| Formula | System | Theory | Remark | Increase in infrared intensity per cell (equivalent single line of the same height) [km/mol] |
|---|---|---|---|---|
| H-terminated Si(110) (apart from the reaction site) | gain peak (mostly the Si-H stretch of SiH bonded to three Si) in the infrared difference spectrum (after less before, reacting groups only, field normal to the surface, 20 cm-1 line width) of the step SiH2Cl2(g) → SiH2Cl* + Cl* (at two bonded surface atoms (bare Si and bare Ge)), 1.3 nm² supercell | r²SCAN+rVV10 | not checked against measurements; the product may have lower forms | 11 |
| Ru(0001) with no preadsorbed species | gain peak (mostly the rock of CH3 bonded to N; the 2nd highest in wavenumber of 3 such) in the infrared difference spectrum (after less before, reacting groups only, field normal to the surface, 20 cm-1 line width) of the step Hf(NMe2)4 → Hf(NMe2)3* + NMe2*, 1.0 nm² supercell | r²SCAN+rVV10 | not checked against measurements; the product may have lower forms | 1.2 |
| Mo(110) with no preadsorbed species | gain peak (mostly the rock of CH3 bonded to C) in the infrared difference spectrum (after less before, reacting groups only, field normal to the surface, 20 cm-1 line width) of the step ZnEt2 → ZnEt* + Et*, 1.1 nm² supercell | r²SCAN+rVV10 | not checked against measurements; the product may have lower forms | 25 |
| α-cristobalite SiO<sub>2</sub>(101) surface with 4.9 single silanol groups per nm² | gain peak (mostly the O-H stretch of hydrogen-bonded OH bonded to Si) in the infrared difference spectrum (after less before, reacting groups only, field normal to the surface, 20 cm-1 line width) of the step Zr-O-H* + Hf(NMe2)4 → Zr-O-Hf(NMe2)3* + HNMe2 (earlier: ZrCl4 binds at O-H and loses Cl as HCl, then H2O replaces the grafted group's Cl with OH, releasing HCl (three times)), 1.6 nm² supercell | r²SCAN+rVV10 | not checked against measurements; the product may have lower forms | 1200 |